First-principles data

Task: estimate the DFT-HSE06 result for the yttrium cobalt zinc carbide Y2CoZnC (space group P4/mmm, No. 123).
Answer: ΔEf -0.3 eV/atom

Task: estimate the DFT-r2SCAN result for the manganese zinc telluride MnZn3Te4 (space group P-42m, No. 111).
Answer: ΔEf -0.6 eV/atom

Q: What does DFT-r2SCAN give for HfPt2S5Se (space group P3m1, No. 156) (remark: doubtful: it includes the strain energy of another functional's geometry)?
A: The ΔEf is -0.9 eV/atom.

Q: What does DFT-HSE06 give for the silver gold gallium telluride AgAuGa2Te4 (space group P1, No. 1) (remark: doubtful: it relaxed to a cell whose proportions differ from the given one's by over 8%)?
A: The ΔEf is -0.2 eV/atom.

Task: estimate the PET-OMat-S (machine-learned potential) result for the titanium zinc aluminum silicide Ti3ZnAl3Si2 (space group P-62m, No. 189).
Answer: ΔEf -0.4 eV/atom

Task: estimate the PET-MAD-S 1.6+D3(BJ) (machine-learned potential) result for ZnAsInS4 (space group Imma).
Answer: ΔEf -0.6 eV/atom

Q: What does DFT-HSE06 give for LiNO4Zn (space group I-4, No. 82)?
A: The ΔEf is -0.9 eV/atom.

Task: estimate the SevenNet-0 (machine-learned potential) result for intermetallic V2Ag3Au5 (space group Amm2, No. 38) (remark: doubtful: it relaxed to a cell whose proportions differ from the given one's by over 8%).
Answer: ΔEf 0.1 eV/atom

Task: estimate the MACE-MPA-0 (machine-learned potential) result for the hafnium titanium carbide Hf2Ti2C (space group P-3m1, No. 164).
Answer: ΔEf -0.3 eV/atom

Q: What does r2SCAN+D3(BJ) give for Ga2TeS (space group P63mc)?
A: The ΔEf is -0.5 eV/atom.

Q: What does r2SCAN-L give for Al3GaInP6Sc (space group P3, No. 143)?
A: The ΔEf is -0.7 eV/atom.

Task: estimate the RPA@r2SCAN result for ZrTi2O (space group Cmmm).
Answer: ΔEf -1.5 eV/atom